{"formula": "TaN", "sg": "#189", "case": "substitutional palladium on the nitrogen site", "xc": "optB86b-vdW on r²SCAN geometries", "remark": "not checked against measurements; may not be converged with the cell's size", "Pd impurity formation energy, referenced to bulk Pd and N2 [eV]": 7.90}
{"formula": "Mn-for-Mo substitution at the coincidence interface of O-terminated α-quartz SiO2(0001) on tetragonal MoSi2(110)", "case": "solute coverage 1 atom per 1.59 nm², 9:7 coincidence cell, 19° rotation, SiO2 strained 4.4% and 4%", "xc": "DFT (r2SCAN)", "remark": "not checked against measurements; an idealized interface, with no sites tried inside the SiO2; the partner has distorted; the conductor would break within itself first; the fracture surfaces are metastable; the bare oxygen-rich face may have a lower form", "free-surface segregation energy from a substitutional site in bulk MoSi2 (negative if bound), solute on the MoSi2 fracture surface [eV]": -2.34}
{"formula": "hydrogen migration along a Σ5 [001](310) symmetric tilt grain boundary of bcc-W", "xc": "RPBE", "remark": "the same calculation in r2SCAN missed its lab check", "Q ∥ [001] (incl. any defect formation) [eV]": 0.35, "Q ∥ [1-30] (incl. any defect formation) [eV]": 0.61, "activation energy difference relative to bulk diffusion, along the easiest direction [eV]": 0.15, "difference between grain-boundary and bulk activation energies plus segregation energy (lowest-barrier direction) [eV]": -0.85}
{"formula": "O vacancy decorated with 2 H near the interface of amorphous SiO2 on amorphous InGaZnO4 (model no. 2)", "case": "within non-crystalline InGaZnO4, 3.2 Å from interface no. 1", "xc": "DFT (r2SCAN)", "remark": "one site in one model; the defect moves or rebonds away from this site; a lower state of another sort isn't counted; an unsure charge correction; a lower structure may be missing; the passivant doesn't stay bonded at the defect; not checked against measurements", "reaction energy of passivation with H2 as the atomic reservoir, E_F at midgap of amorphous InGaZnO4 (negative if exothermic) [eV]": -2.57}
{"formula": "an intermediate of the gas-phase ligand exchange ScBr3 + Ga(CH3)3 → Sc(CH3)Br2 + Ga(CH3)2Br", "case": "singlet, with both the old and the new bonds", "xc": "ωB97X-D3(BJ)", "distance between the Ga and Br atoms that become bonded in the reaction [Å]": 2.59, "Mayer bond order of the Ga–Br bond formed in the reaction": 0.33}
{"formula": "Ru(0001) (clean)", "case": "band of the rock of CH3 bonded to C (the 3rd highest in wavenumber of 4 such; 2 modes per cell) at the reacting site after the step AlMe2(OiPr) → AlMe(OiPr)* + Me*, supercell cross-section 1.0 nm²", "xc": "r²SCAN+rVV10", "remark": "such values missed their lab check in r2SCAN+rVV10; the product may have lower forms", "harmonic frequency ω of the band's lowest-frequency mode [cm-1]": 903, "upper end of the band's harmonic frequency range [cm-1]": 928}
{"formula": "MoF5* + Si* → MoF4* + SiF* at the Si-terminated (110) facet of Mo3Si with 8.9 Si per nm² already preadsorbed", "case": "cell cross-section 1.35 nm^2", "xc": "harmonic transition-state theory on optB88-vdW//rev-vdW-DF2", "remark": "the same calculation in rev-vdW-DF2 missed its lab check on clean surfaces' barriers; only an estimate, as no saddle converged; may be too fast, as any rise to the separated fragments isn't counted", "log₁₀(k_1/s⁻¹), forward step, per site with θ = 1 for each adsorbed reactant, T = 200 °C": 8.9, "log₁₀(k_1/s⁻¹), forward step, per site with θ = 1 for each adsorbed reactant, T = 300 °C": 9.8, "log₁₀(k_1/s⁻¹), forward step, per site with θ = 1 for each adsorbed reactant, T = 400 °C": 10.3}
{"formula": "amorphous phase of In-Ga-Zn-O with 2:1:3 cation stoichiometry", "case": "O atom (bonded to 2 In and 2 Zn; 2.77 Å from the defect) at interstitial H (charge -1; as H on metal; nearest metals Zn at 1.6 Å, Zn at 1.7 Å, Zn at 2.8 Å, Zn at 2.8 Å and Ga at 3.0 Å)", "xc": "HSE06 on r²SCAN geometries", "remark": "such values missed their lab check; a learned potential made the glass; usually not the lowest form at this charge", "C_Q (e²qQ/h) of ¹⁷O [MHz]": -2.95}